Calculated properties

With r2SCAN on HSE06 geometries, we obtain for Zn on Si's site next to interstitial Cr in diamond cubic Si in Fd-3m (charge 0, spin 2, about Cs symmetry, nucleus: Cr with 1 Zn at 2.45 Å and 9 Si at 2.54 to 2.84 Å, part of the defect and with the most spin) an integrated spin magnetization in the atom's Voronoi volume of 3.488 electrons.
With r2SCAN on r2SCAN+rVV10 geometries, we obtain for a surface O atom (bonded to H and 2 Hf; donating an H bond to O; 0.2 Å above the adsorbate-free surface's top heavy atom) beside reacted H2O (split into OH (on Hf) and H (on O)) on bare amorphous HfO2 (coverage 0.84 per nm²) (remark: one small patch, and a learned potential made the glass; other products may be lower) an O Bader charge (ground state) of -1.36 e and a net Bader charge of the core-ionized oxygen atom, core-hole charge included of -0.85 e.
Calculations on the band of the wag of SiH2 bonded to N and O (one mode per cell) at the reacting site before the step O-H* + O-SiH2(NHtBu)* → (O)2SiH2* + tBuNH2 (earlier: SiH2(NHtBu)2 binds at O-H and loses NHtBu as tBuNH2) on InGaZnO4 (amorphous, surface OH: 6.9 nm⁻²) (cell covering 1.2 square nanometres) with r2SCAN+rVV10 (remark: such values missed their lab check in r2SCAN+rVV10; one small patch, and a learned potential made the glass) yield a harmonic frequency ω of 916 1/cm.
Calculations on CCF2* → CF2* + C* on Rh(100) with optB88-vdW//rev-vdW-DF2 (remark: the same calculation in rev-vdW-DF2 missed its lab check) yield an E_a from the adsorbed reactant of 1.00 eV.
With ωB97M-V/SMD//B3LYP-D4, we obtain for HF-mediated Ge–Si bond scission in the SiGe model cluster GeH2(SiH3)-SiH3 in water (2 extra explicit H2O, [etchant] = 1 M, direct route, no adduct) (remark: this method missed its lab check) a reactant complex (RC) electronic energy relative to infinitely separated reactants of -17.0 kJ mol⁻¹, a ΔE_el of the TS relative to the separated reactants, concerted Ge-F formation, Ge-Si breaking and 3 H transfers of 143.8 kJ mol⁻¹ and a ΔE_el(separated reactants → product complex) of -24.1 kJ mol⁻¹.
Calculations on the reaction TiCpCl3(g) + 2 SiCl4(g) + 13 H2(g) → TiSi2(s) + 5 CH4(g) + 11 HCl(g) with CCSD(T) with measured sublimation enthalpies and rev-vdW-DF2's formation energy of the solid yield an enthalpy of reaction at 298 K of 3.27 eV.
Calculations on F_i-V_Ga in gallium nitride (total magnetization (μB): 1 for q = +1, 2 for q = 0) with HSE (remark: the spin is unsure; may be a broken-symmetry spin state; the same atoms are lower as another defect; such values missed their lab check) yield a ΔE_rel at q = +1, initial geometry q = 0 of 0.64 eV, a Huang–Rhys factor in charge state +1, starting from the geometry of charge state 0 of 17, an effective mode energy in charge state +1, one-dimensional +1/0 configuration coordinate of 32 meV, a ΔE_rel at q = 0, initial geometry q = +1 of 0.48 eV, a Huang–Rhys factor in charge state 0, starting from the geometry of charge state +1 of 12 and an effective mode energy in charge state 0, one-dimensional +1/0 configuration coordinate of 32 meV.
Calculations on the Si-containing (21-31) twin boundary (TB) in HCP Ru (segregant areal density 1.07 nm^-2) with RPBE (remark: the same calculation in r2SCAN missed its lab check) yield a ΔE_seg of the lowest-energy segregation site vs. the most stable bulk Ru site (negative = favourable) of -1.08 eV.
Calculations on the etch step (*O)2SiF2 + HCl(g) + NH3(g) → (*O)SiClF2 + *OH + NH3(g) (HCl breaking the Si-O back bond, with NH3 as the proton's relay; once the site has reacted with 1 HF) on α-cristobalite SiO2(101) at a single-silanol coverage of 4.9 groups/nm² (computational cell spanning 1.63 nm² in the surface plane) with rev-vdW-DF2//r2SCAN+rVV10 (remark: r2SCAN+rVV10 missed its lab check on barriers; a better way to the gas may need less; a higher saddle may lie on the way; a proton is already shared or passed in the adsorbed state; the saddle covers only a later part of the step) yield a maximum energy increase from any state to any later state along the reaction path, counting desorption of 2.03 eV.
Calculations on Si on Al's site next to Si on Al's site in α-Al2O3 in R-3c (charge +1, spin 1/2, about C1 symmetry, nucleus: O with 3 Al at 1.81 to 1.91 Å, 2.29 Å from the atom with the most spin) with r2SCAN on HSE06 geometries (remark: this charge is never the stable one; in a test radical the isotropic part was over 25% off the all-electron value) yield a ¹⁷O isotropic hyperfine coupling constant of -111 MHz and a ¹⁷O anisotropic hfi parameter (A∥ − a)/2 of -13.0 MHz.
With RPBE at r2SCAN's lattice, we obtain for a Si_Sn center in tetragonal rutile tin dioxide (charge 0, D2h symmetry, local vibrational mode: the 3rd highest of 3, in a phonon gap) (remark: its lab check passed, but had no case like this; may lie within the host's longitudinal optical band) a harmonic frequency ω of 405 1/cm.
Calculations on the gas-phase abstraction by OH from Co(tmeda)Cl2, giving Co(CH3N(CH3)CH2CHN(CH3)CH3)Cl2 and H2O (tmeda: tetramethylethylenediamine) with r2SCAN-D4//ωB97X-D3(BJ) (remark: the same calculation in ωB97M-V missed its lab check on activation energies; spin-contaminated; part of the path wasn't followed, so the barrier may be higher; a far lower saddle may exist) yield a transition-state enthalpy relative to the separated reactants at 298 K for the triplet pathway of -26.3 kJ mol⁻¹.
With r2SCAN+rVV10//rev-vdW-DF2, we obtain for Cu(dmap)2 adsorbed on Al-terminated θ-CuAl2(001) precovered with 5.5 C2H5 per nm² (1.83 nm² cell, dmap: 1-dimethylamino-2-propoxide) (remark: the same calculation in rev-vdW-DF2 missed its lab check on clean surfaces; the surface itself rearranges; the layer rearranges into a higher form than its reference, and a lower one may exist; an adsorbed state may be short-lived; it may split as it lands) a ΔE_ads (negative for stable adsorption) of -1.42 eV.
With r²SCAN, we obtain for a Ga atom (bonded to 5 O; 3.91 Å from the defect) at interstitial H (charge -1; as H on metal; nearest metals Zn at 1.6 Å, Ga at 1.7 Å, Ga at 3.2 Å, Ga at 3.5 Å and Zn at 3.6 Å) in amorphous In-Ga-Zn-O (In:Ga:Zn = 2:3:1) (remark: such values missed their lab check; a learned potential made the glass; usually not the lowest form at this charge; the sign means little, as η is near 1) a ⁷¹Ga quadrupole coupling constant (C_Q) of -17.2 MHz and an EFG tensor asymmetry of 0.93.
Calculations on bulk GaP (F-43m) in which 3.12% of the gallium sites are occupied by tin (impurity density 7.7×10²⁰ cm⁻³) (periodic doping, neutral charge state, lattice vectors held at pristine r2SCAN values, -43m symmetry at the dopant) with r²SCAN (remark: not checked against measurements) yield an average Sn nearest-neighbor distance of 2.500 Å, an off-centre displacement of tin of 0.00 Å and a ⟨d_NN⟩ of the replaced atom in the pure host of 2.361 Å.
Calculations on the reaction Ni(Me-amd)2* → Ni(CH3NC(CH3)NCH2)(Me-amd)* + H* on Ni/Si-terminated NiSi(111) precovered with 1.3 Me-amd per nm² (1.54 nm² cell, Me-amd: N,N'-dimethylacetamidinate) with harmonic transition-state theory on RPBE//rev-vdW-DF2 (remark: may be too fast, as any rise to the separated fragments isn't counted) yield a lg(k_fwd/s⁻¹) at 200 °C of 4.4, a lg(k_fwd/s⁻¹) at 300 °C of 5.9, a lg(k_fwd/s⁻¹) at 400 °C of 7.0 and a log₁₀ of the reaction probability per gas-surface collision at 300 °C, without blocking by the layer of -8.1.
With HSE, we obtain for O_N-B_Si in sinoite (disilicon dinitride oxide) (charge +1, spin 1/2, about C1 symmetry, nucleus: N with 1 B at 1.55 Å and 2 Si at 1.82 to 1.84 Å, with the most spin) a smallest-magnitude principal value of the ¹⁴N hyperfine tensor of -6.83 MHz, a ¹⁴N HFC principal value A_ii (second largest in magnitude) of -7.12 MHz, a principal ¹⁴N hyperfine coupling constant of largest magnitude of 109 MHz and a core-polarization contribution to the ¹⁴N isotropic hyperfine coupling constant of -38.7 MHz.
Calculations on a C atom (in C3H9Si; bonded to 3 H and Si; one of 3 alike) of reacted SiHMe3 (split into C3H9Si (on O) and OH (with O from the slab, with no bond to the surface)) on clean Cu2O(111) (coverage = 0.81/nm2) with PBEsol ΔSCF on r2SCAN+rVV10 geometries (remark: its lab check passed, but had no case like this; another termination may be more stable; the surface is metastable, as it has a lower form; includes a rearrangement of the slab; other products may be lower) yield a C 1s core ionization energy (relative to the vacuum level of the surface with no adsorbate, calibrated using one experimental peak) of 289.46 eV.
Calculations on Cd on C's site in C in Fd-3m (charge +1, spin 3/2, about Td symmetry) with DD-PBE0 on HSE06 geometries (remark: such values missed their lab check; not corrected for spin contamination; values under 150 MHz may be the supercell's) yield an axial ZFS D_SS from the spin-spin interaction alone of 0.00 MHz and an unsigned ZFS E value (electron spin dipolar term only) of 0.00 MHz.
Calculations on the reaction AlH(Me-amd)* → AlH* + Me-amd* on Al-terminated NiAl(100) (Me-amd: N,N'-dimethylacetamidinate) with harmonic transition-state theory on RPBE//rev-vdW-DF2 yield a lg(k_fwd/s⁻¹) at 200 °C of 8.9, a lg(k_fwd/s⁻¹) at 300 °C of 9.8, a lg(k_fwd/s⁻¹) at 400 °C of 10.5 and a log10 of the reverse rate constant in s⁻¹ at 300 °C, per site at unit coverages of 5.3.
With r2SCAN+rVV10 on r2SCAN geometries, we obtain for the recoil ejection of F from the surface of initially bare cubic TaN(100), then modified (N replaced by 3 F: 2.6 per nm²) (outward normal impulse on an outermost fluorine atom bound to 1 surface tantalum atom, 0.77 nm² simulation cell at 0 K) (remark: not checked against measurements; r2SCAN probably overstates the slab's magnetism) a ΔE for removal of neutral F to infinity (all atoms frozen) of 6.15 eV.
With r2SCAN on HSE06 geometries, we obtain for Zr_Al-Mg_Al in aluminum nitride (charge -1, spin 1/2, about Cs symmetry, nucleus: N with 3 Al at 1.84 to 1.88 Å and 1 Zr at 2.13 Å, 2.13 Å from the atom with the most spin, mean of 2 alike) (remark: in a test radical the isotropic part was over 25% off the all-electron value) a ¹⁴N Fermi contact hyperfine constant of 0.82 MHz and a ¹⁴N dipolar HFCC A_dip (A∥ = A_iso + 2A_dip) of 1.67 MHz.
With LAK on r2SCAN geometries, we obtain for an O atom (bonded to 3 In and 1 Zn; 2.99 Å from the defect) at an O vacancy (charge +2; the missing O was bonded to 1 In and 2 Ga; nearest metals Ga at 2.1 Å, Ga at 2.2 Å, In at 2.8 Å, In at 3.4 Å and In at 3.5 Å) in amorphous In-Ga-Zn-O (In:Ga:Zn = 3:1:1) (remark: such values missed their lab check; a learned potential made the glass) an electric quadrupole coupling constant C_Q of the O-17 nucleus of 3.48 MHz.
Calculations on a Re_Zn center in zinc oxide (charge +2, spin 3/2, about Cs symmetry, nucleus: Zn with 4 O at 1.92 to 2.09 Å, 3.06 Å from the atom with the most spin, mean of 2 alike) with HSE (remark: the isotropic part lacks core polarization) yield a ⁶⁷Zn isotropic hyperfine interaction A_iso of 7.71 MHz and an axial hyperfine parameter b(⁶⁷Zn) (where A∥ = a + 2b) of 0.21 MHz.
With PBE0-D3(BJ)//ωB97X-D3(BJ), we obtain for an intermediate of the gas-phase protolysis Pt(CH3)3Cp + HI → Pt(CH3)2CpI + CH4 (singlet, whose only reacting bonds are the old Pt-C and the new H-C) (remark: not checked against measurements) a ΔH_298 with respect to the isolated reactants of 80.5 kJ mol⁻¹.
With ωB97X-D3(BJ), we obtain for the reactant complex of the gas-phase protolysis Ta(N(CH3)2)5 + CH3CH(CH3)OH → Ta(CH3CH(CH3)O)(N(CH3)2)4 + HN(CH3)2 (singlet) a H–N distance (bond formed in the reaction) of 2.31 Å and a H-N Mayer bond order (bond formed by the reaction) of 0.00.
With rev-vdW-DF2, we obtain for the band of the antisymmetric Hf-Cl stretch of Cl bonded to Hf (mixed with the Hf-N stretch of NH2 bonded to Hf and Si; one mode per cell) at the reacting site after the step N-H* + HfCl4 → N-HfCl3* + HCl on Si3N4 (amorphous, surface NH2: 4.3 nm⁻², surface NH: 4.3 nm⁻²) (cell covering 1.2 square nanometres) (remark: one small patch, and a learned potential made the glass; the product may have lower forms) an average length of the bonds undergoing the stretching vibration of 2.349 Å.
Calculations on the band of the symmetric C-H stretch of CH3 bonded to N (the higher in wavenumber of 2 such; 2 modes per cell) at the reacting site after the step Hf(NEtMe)4 → Hf(NEtMe)3* + NEtMe* on bare p(2x2) Ge(100) slab with buckled Ge–Ge dimers (cell covering 1.3 square nanometres) with GGA-PBEsol (remark: another conformer than in r2SCAN+rVV10; the product may have lower forms) yield an average length of the bonds undergoing the stretching vibration of 1.108 Å.
Calculations on a Ga vacancy near the interface of pseudomorphic Al0.25Ga0.75N on GaN(0001) (1.0 Å into the GaN from interface 1, the Ga face, (0001), of GaN against Al0.25Ga0.75N, at a site bonded to 4 N) with HSE (remark: one site in one model; this method missed its lab check) yield an A_iso(14N) of the atom with the highest spin population, q = -1 of 18.8 MHz.
With r2SCAN on r2SCAN+rVV10 geometries, we obtain for the reaction Si-N + HBr → Si-Br + H-N of one molecule with one Si-N bond in a-SiBCN (8 at.% H, Si28B24N54C8H10 supercell) (min. found across such bonds) (remark: the same calculation in r2SCAN+rVV10 missed its lab check on reaction energies; the glass is a bond-switching model; this glass's gap and easiest reactions may be those of defects) an overall reaction energy from the free gas molecule and guest-free glass to the product (negative if downhill) of -0.93 eV.
With r2SCAN with semicore states, we obtain for a Zn atom (bonded to 5 O at 1.98 to 2.23 Å) in amorphous In-Zn-O with In:Zn = 1:5 (non-defective cell, melt-quench realization 5) (remark: such values missed their lab check; a learned potential made the glass) a ⁶⁷Zn quadrupole coupling constant (C_Q) of 14.9 MHz.
Calculations on the reaction Ir(MeCp)(chd)(g) + 27/2 O2(g) → Ir(s) + 12 CO2(g) + 9/2 H2(g) + 3 H2O(g) (chd: 1,3-cyclohexadiene) with ωB97M(2) with measured sublimation enthalpies (remark: the same calculation in ωB97M-V missed its lab check) yield an enthalpy of reaction at 298 K of -56.91 eV.